crystal	system	theory	Pd 4d character of the excess-electron orbital in the rearranged anion [%]	O 2p character of the excess-electron orbital in the rearranged anion [%]	Pd 5s character of the excess-electron orbital in the rearranged anion [%]	part of the additional electron's orbital in the structurally rearranged anion not attributable to the isolated atoms' occupied shells [%]	√⟨r²⟩ for the orbital holding the added electron in the rearranged anion [Å]
gaseous Pd(OAc)	name: (acetato)palladium	ωB97M-V//ωB97X-D3(BJ)	70	15	8	7	1.5